* Sc2VZn in P4/mmm: MS1 (remark: not the ground state; doubtful) density of states within about 0.2 eV of the Fermi energy 0.961 states/eV per atom, Fermi-surface average of v_F 2.621 10⁵ m/s
* IrGaO4 in I4_1md: SevenNet-l3i5 (machine-learned potential) E_form -1.14 eV per atom
* ordered Ag2MgIn0.5Ga0.5 in P4/mmm: r²SCAN (remark: without LO-TO splitting) ω_max(Γ) 236 1/cm
* YNbO4 in I4_1/amd: GGA-PBEsol bulk modulus B_0 135 GPa
* Ta8CuRuRh2 in I4/mmm: GGA-PBEsol lowest zone-center optical phonon frequency (negative if imaginary) 27.29 1/cm
* Si3Ge2Sn in P3m1, -1.6% uniaxial strain along [0001]: DFT-LDA theoretical energy band gap 0.00 eV
* Ga2BP3 in P3m1, -2.4% uniaxial strain along [0001]: PET-OMat-S (machine-learned potential) E_strain 6.610 meV atom⁻¹, uniaxial stress (+ tensile, − compressive) -4.976 GPa
* BaAg2SiS3Se in P1: GGA-PBEsol (remark: without LO-TO splitting) ω_max(Γ) 504 1/cm
* CsNaSe in P-6m2: GGA-PBEsol static dielectric constant 11.1
* PdAuSn2 in P-3m1: r²SCAN density of states within about 0.2 eV of the Fermi energy 0.325 states/eV per atom, Drude ħω_p (rms average over x, y and z) 7.026 eV, unscreened plasma energy in the basal plane 7.339 eV, Drude plasma energy ħω_p along the c axis 6.353 eV, ρ × λ (directional average) 11.47 10⁻¹⁶ Ω m², ab-plane ρ × λ 10.88 10⁻¹⁶ Ω m²
* Cd2GeTe4 in I-4: WC (remark: without LO-TO splitting) ω_max(Γ) 223 1/cm
* wurtzite GaSb: r²SCAN theoretical density 5.518 g/cc, average nearest-neighbour interatomic distance 2.652 Å, length of lattice vector a 4.321 Å, c-axis lattice parameter 7.127 Å, minimum Ga–neighbor distance d_min 2.652 Å; vs observed: GaSb (cubic, F-43m): density 5.61 g/cm³